Compound	Space group	Case	Functional	Remark	d_NN(Bi–O) at q = +1 [angstrom]	off-center displacement of Bi (charge state +1) [angstrom]
tetragonal BaTiO3	P4mm	Bi on Ba's site	r2SCAN	the perfect host is probably unstable at 0 K	2.26	0.57